First-principles data

HSE06 gives Al substituting for Si (next to 5 Ni and 4 Pt) in PtNi3Si2 [P4mm] (1 in 8) an energy of substitution of -0.21 eV.
PET-OMAD-S (machine-learned potential) predicts that the Cd_Ag defect (site 1 of 2) in tetragonal Ag3Sn [I4/mmm] (1 out of 24) has an energy of substitution of 0.08 eV.
vdW-DF3-opt2 predicts that the neutral Vac_P defect (next to 3 Al and 1 Ga) in monoclinic Al2AsGaP2 [Cm] (pure-element reservoirs, 36-atom supercell) (remark: doubtful: it includes the strain energy of another functional's geometry) has a defect formation energy of 3.89 eV.
PBEsol predicts that monoclinic HfIn2Ru8Sc5 [P2/m] has a longitudinal wave speed cL in a polycrystal of 5.372 km s⁻¹, a polycrystalline shear wave velocity of 2.804 km s⁻¹ and a Debye temperature from elastic wave velocities of 370.6 K.
PBEsol gives a (100) thin film of KLiS (approximately 13 Å thick) a cell parameter a of 4.269 angstrom, a b of 6.910 angstrom, an avg. NN distance rNN of 2.635 angstrom and a distance between the outermost atomic planes of 10.83 angstrom.
PBEsol predicts that Mg substituting for Zn (site 1 of 2) in Au8AgZn5 [I-4] (1 in 10) has an electronic density of states near the Fermi level (within about 0.4 eV) of 0.278 states/eV per atom.
r²SCAN+D3(BJ)+SOC predicts that the Ga_Sb defect in hexagonal As2Hf4PSb [P-6m2] (1 out of 4) (remark: doubtful: it includes the strain energy of another functional's geometry) has an energy of substitution of 0.90 eV.
HISS gives a (110) film of Rh5Ni (about 8 Å thick ({100} on the underlying cubic axes)) an E_vac − EF of 5.25 eV.
r2SCAN predicts that monoclinic AuSbSn3 [P21/c] has a formation energy of 0.04 eV per atom.
LDA gives a (10-10) thin film of Ca2Ga6Y (t_film ≈ 13 Å, surface ∥ parent {11-20}_hex) an electronic density of states near the Fermi level (within about 0.2 eV) of 0.543 states/eV per atom.
rev-vdW-DF2 predicts that a two-dimensional crystal of AsS6Sb3 (remark: doubtful) has an electron affinity (EA) of 4.60 eV.
r2SCAN gives the neutral Vac_Sb defect in cubic F6PdSb [Fm-3m] (periodic cell with 32 atoms) an electronic density of states near the Fermi level (within about 0.4 eV) of 0.761 states/eV per atom.
PET-MAD-S 1.6 (machine-learned potential) gives the (110) surface of tetragonal CdSe4Sn3 [P4/mmm] (11.8 Å thick film) a surface energy σ of 0.15 J m-2.
BEEF-vdW gives monoclinic Ag2CuSSe3Ta [Cm] a formation energy of -0.48 eV per atom.
TM predicts that Co2PtNiAl4 [R-3m] has an electronic density of states near the Fermi level (within about 0.4 eV) of 0.334 states/eV per atom, a spin polarisation of the electronic states near the Fermi level of 3.84 % and a largest atomic spin magnetic moment of 1.018 Bohr magnetons.
r²SCAN+D3(BJ)-ATM gives rhombohedral In5NP4 [R3m] an average volume per atom of 23.4 Å³/atom.